Calculated properties

Within r2SCAN+rVV10, the reaction WF5* → WF4* + F* (further dissociation; following WF6 → WF5* + F*; the grafted W is bonded to two O of the surface) on bare monoclinic ZrO2(-111) (slab model with a 1.33 nm² lateral cell) is found to have a transition-state interatomic distance of the W–F bond broken in the reaction of 2.72 angstrom and a lower bound on the size of the imaginary frequency along the reaction coordinate at the TS of 46 cm-1.